First-principles data

Compound & Space group & System & experiment & Method & Remark & Result \\
\hline
Cs2AgAuCl4F2 & Fmmm & - & - & AM05 & - & electron effective mass m* 0.93 m₀ \\
orthorhombic CaTiO3 & Pnma & Y substituting for Ca, 1 in 8 & undoped CaTiO3 (Pnma): band gap 3.5 eV (powder) & hybrid DFT (HSE06) & - & theoretical maximum gap around the Fermi energy 4.016 eV; theoretical HOMO-LUMO gap 0.000 eV \\
Al6 Co2 Rh1 Ru3 & Cmmm & - & - & hybrid DFT (HSE06) & - & theoretical band-gap energy 0.0 eV \\
cubic double perovskite Sr$_2$AlNbO$_6$ & - & Be substitutional on Al, 1 in 4 & - & DFT (r2SCAN) & - & theoretical maximum gap around the Fermi energy 3.536 eV; theoretical HOMO-LUMO gap 0.000 eV \\
sphalerite ZnTe & - & - & formation enthalpy -120 kJ/mol (zincblende (B3), 298 K) & DFT (LDA) & doubtful: it includes the strain energy of another functional's geometry & formation enthalpy -0.4 eV/atom \\
In3 Mg4 & P6$_3$/m & (0001) surface, 5.3 Å film & - & PET-OMat-S (machine-learned potential) & - & specific surface energy 0.4 J m⁻² \\
chi-WCo$_3$ & - & Ge substitutional on W, 1 in 6 & - & BEEF-vdW & doubtful: it includes the strain energy of another functional's geometry & substitution energy E$_{sub}$ 0.5 eV \\
TiSn4S2Se8 & P3m1 & neutral S-on-Se antisite (site 2 of 8), 60-atom cell, from the pure elements & - & TM & doubtful: it includes the strain energy of another functional's geometry & energy of formation -0.2 eV \\
MgTiAuAg & F-43m & (110) surface, 11.4 Å film & - & r2SCAN+rVV10 & - & work function 4.2 eV \\
Al1 Ca1 Ga3 & I4mm & neutral Ca vacancy, 25-atom cell, from the pure elements & - & AM05 & doubtful: it includes the strain energy of another functional's geometry & energy of formation 2.5 eV \\
Co4 Cu1 O8 Pt3 & R-3m & - & - & DFT (r2SCAN) & - & alloy formation enthalpy from the R-3m parent compounds PtCoO$_2$ and CuCoO$_2$ 9.879 meV/atom \\
Mg2 Pd3 Sn2 & R3m & (11-20) surface, 11.2 Å film & - & DFT-PBEsol & - & work function 4.3 eV \\